We ran PBEsol on Fe2Rh5Pt in I4/mmm and found that its lattice parameter a is 5.323 Å, its cell length c is 7.531 Å, its mass per unit volume is 12.78 g cm⁻³ and its ⟨d_NN⟩ is 2.662 Å. We ran PBEsol on MnIr2Al4 in R-3m and found that its lattice parameter a is 4.212 Å, its cell length c is 20.07 Å, its mass per unit volume is 8.845 g cm⁻³ and its ⟨d_NN⟩ is 2.508 Å.